Calculations on the etch step SF6(g) → 2 F (each on 1 Si) + SF4 (on 1 Ge), where the SF4 is held only through its F, with no bond from its S to the surface (SF6 breaking its S-F bond) on bare Si$_{0.5}$Ge$_{0.5}$(100) surface, buckled-dimer p(2×2) phase (A$_{cell}$ = 1.22 nm²) with r²SCAN+rVV10 (remark: its k-points omit Γ, so the gap may be too wide; one random arrangement of the alloy) yield a computed band gap of the thin slab before the reaction step, including surface states of 0.57 eV, a computed band gap of the thin slab at the transition state, including surface states of 0.37 eV and a computed band gap of the thin slab with adsorbed products, including surface states of 0.42 eV. With LAK on r²SCAN geometries, we obtain for an O atom (bonded to 2 Ga and 1 Zn at 1.81 to 1.94 Å) in a-GaZnO (Ga:Zn = 2:1) (quenched, defect-free, sample ID 5) (remark: such values missed their lab check; a learned potential made the glass) a nuclear quadrupole coupling constant C_Q of ¹⁷O of 4.60 MHz. With HSE06 ΔSCF on r²SCAN+rVV10 geometries, we obtain for a Cl atom (in Cl3W; bonded to W; accepting an H bond from O; one of 3 alike) of the adsorbed product of the step O-H* + O-WCl4* → (O)2WCl3* + HCl (earlier: WCl5 binds at O-H and loses Cl as HCl) on hydroxylated α-Al2O3(0001), with 15.3 bridging OH per nm² (coverage 0.73 per nm²) (remark: its lab check passed, but had no case like this; the product may have lower forms; less sure, as electrons probably drifted into a level that the hole pulls down) a Cl 2p3/2 BE (vs. E$_{vac}$ of the adsorbate-free surface, one-point calibration to experiment) of 202.36 eV. With harmonic transition-state theory on rev-vdW-DF2, we obtain for the reaction H2* → 2 H* on Al-terminated D023-ZrAl3(110) (remark: this method missed its lab check on barriers; DFT didn't follow the whole path) a log10 of the forward rate coefficient in s⁻¹ at 200 °C of 5.4, a log10 of the forward rate coefficient in s⁻¹ at 300 °C of 6.1, a log10 of the forward rate coefficient in s⁻¹ at 400 °C of 6.6, a log10 of the reverse reaction rate per site in s⁻¹ at unit coverages and 300 °C of 4.7 and a reactive sticking coefficient at 300 °C (log10) of -5.3. With rev-vdW-DF2, we obtain for AlCl₃* → AlCl₂* + Cl*, Al/Ni-terminated NiAl(110), 1.2 iPr-dad nm⁻² precoverage (1.64 nm² cell, iPr-dad: 1,4-diisopropyl-1,4-diazabutadiene) (remark: this method missed its lab check on clean surfaces' barriers) an activation barrier relative to the adsorbed reactant of 0.32 eV and an E$_{TS}$ − E(gas-phase reactant) of -1.76 eV. Calculations on the O$_{C}$-H$_{i}$ associate in 3C-SiC (3C polytype, charge +1, C2v symmetry, local vibrational mode: the highest of 3) with PBEsol at r²SCAN's lattice yield a harmonic vibrational frequency (90-site supercell, single k-point) of 1909 cm⁻¹. Calculations on CH$_{3}$CH$_{2}$OH* decomposition to CH$_{2}$CH$_{2}$OH* + H* over Mo(110) in the presence of coadsorbed ethylcyclopentadienyl (EtCp) at 2.3 nm⁻² (slab cell with a surface area of 1.75 nm²) with rev-vdW-DF2 (remark: this method missed its lab check on clean surfaces' barriers) yield an activation barrier relative to the adsorbed reactant of 0.81 eV, a reverse barrier height, E$_{b}$,rev, from products at infinite separation on the surface of 1.00 eV and an E$_{TS}$ − E(gas-phase reactant) of 0.34 eV. Calculations on a Cl atom (bonded to 3 F, and to O of the surface) of intact adsorbed ClF3 on clean monoclinic ZrO$_{2}$($\bar{1}$11) slab (adsorbed at a surface density of 0.75 × 10¹⁴ per cm²) with r²SCAN+rVV10 (remark: at best metastable, as a reacted form is lower) yield a minimum Cl–F bond length of 1.74 Å, a d$_{max}$(Cl–F) of 1.90 Å, a bond length between adsorbate Cl and surface O of 1.90 Å and a height relative to the topmost heavy atom of the surface before adsorption of 1.4 Å.